* ordered Si0.25Ge0.75 in R3m, (0001) in-plane biaxial strain of +3%, no out-of-plane cell relaxation: r2SCAN50 calculated direct band gap 2.499 eV, ΔE vs. the undeformed cell 27.32 meV/atom, mean in-plane stress (negative in compression) 6.374 GPa
* ordered SrS0.25Se0.75 in R-3m: r²SCAN minimum optical phonon frequency ω_min at the Γ point (imaginary modes negative) 62.54 1/cm, directionally averaged lattice thermal conductivity κ_L at 300 K 7.697 W m-1 K-1, lattice thermal conductivity perpendicular to the c axis at 300 K 7.960 W m-1 K-1, c-axis lattice thermal conductivity at 300 K 7.170 W m-1 K-1, average lattice thermal conductivity of the isotopically pure crystal at 300 K 7.940 W m-1 K-1
* HgP2 in Pna21: r2SCAN+D4+SOC atomic volume 22.5 Å³/atom
* V3Li intermetallic in Cmmm: r²SCAN (remark: doubtful) electrical resistivity at 300 K 45.4 uOhm cm
* Mg2PbZnSe4 in I-42m: LDA m_e* 0.53 m₀
* CaMg3PAsI2 in Pm: PBEsol (remark: doubtful) average high-frequency dielectric constant 7.509, polarization-averaged long-wavelength refractive index 2.740
* nickel bismuth telluride Ni5BiTe2 in I4/mmm: r²SCAN (remark: doubtful: it includes the strain energy of another functional's geometry) enthalpy of formation -0.02 eV atom⁻¹
* Zr3NbN4 in Pm-3m: PET-OMAD-S (machine-learned potential) enthalpy of formation -1.77 eV atom⁻¹
* magnesium silver tin selenide MgAg2SnSe4 in I-4: r²SCAN minimum optical phonon frequency ω_min at the Γ point (imaginary modes negative) 23.67 1/cm, directionally averaged lattice thermal conductivity κ_L at 300 K 0.689 W m-1 K-1, c-axis lattice thermal conductivity at 300 K 0.673 W m-1 K-1, average lattice thermal conductivity of the isotopically pure crystal at 300 K 0.690 W m-1 K-1
* Pb3Ge2Si in P3m1: PET-OMat-S (machine-learned potential) Hill shear modulus 23.89 GPa, VRH-averaged elastic modulus E 59.90 GPa, single-crystal elastic constant C11 76.36 GPa, single-crystal elastic constant C12 24.87 GPa, single-crystal elastic constant C13 20.52 GPa, single-crystal elastic constant C33 79.79 GPa
* Lu2Ti2O7 (lutetium titanate) in C2/m: r²SCAN average high-frequency dielectric constant 4.000, polarization-averaged long-wavelength refractive index 2.000
* Sr4Ga6O12Te in I-43m: PBEsol (remark: without LO-TO splitting) ω_max(Γ) 792 1/cm
* La2SH4 in R-3m: PBEsol m_e* 0.66 m₀
* GaAl3AsSb3 in R3m: PBEsol single-crystal elastic constant C33 111.5 GPa, single-crystal elastic constant C44 27.83 GPa, isotropic Poisson ratio (VRH) 0.265, calculated Vickers hardness (empirical relation) 4.753 GPa, isotropic aggregate V_P 4.691 km s⁻¹, isotropic aggregate V_S 2.651 km s⁻¹
* ordered Ge0.125Si0.875 in R3m: PBEsol ρ 2.750 g/cc, avg. NN distance r_NN 2.355 Å, cell length a 3.860 Å, lattice parameter c 37.81 Å, mean Ge-site bond distance (CN = 4) 2.382 Å
* hafnium tin sulfide HfSnS4 in I-4: SOGGA11-X calculated energy gap 4.38 eV